compound	system	method	remark	sum of the net Bader charges of the molecule's atoms [e]	longest molecular bond length [Å]	maximum host-atom displacement [Å]	host strain energy [eV]
normal-density SiO2 continuous random network generated by bond switching	one CO2 molecule, guest stationary in the most stable position of one cell, its centre 2.85 Å from the nearest atom of the empty glass, nearest guest–host pair C–O at 2.87 Å	r²SCAN+rVV10	the glass is a bond-switching model	-0.02	1.170	0.08	0.01
methyl-terminated OSG (SiCOH) with Me/Si ≈ 0.67 (Si27C18O45H54 cell)	one CH4 molecule, saddle point at one cell's diffusion bottleneck, centred 1.4 Å from the closest atom of the pristine glass, with a shortest contact of 2.01 Å (H–H)	r²SCAN+rVV10	the glass is a bond-switching model; what the saddle joins is unconfirmed; the barrier is only a lower bound for its path; one of the path's saddles is unconfirmed, so the barrier may be too low; a lower path may be missing	0.01	1.092	2.26	0.46